Calculated properties

Formula & Space group & Method & Remark & Magnetic moment [μB/atom] \\
\hline
Fe9(OH)27·5H2O & P1 & r2SCAN+U+rVV10 & the magnetic order is undecided & 0.06 \\
Sc$_{5}$MgSi & P2$_{1}$/m & r2SCAN meta-GGA & the magnetic order is undecided & 0.13 \\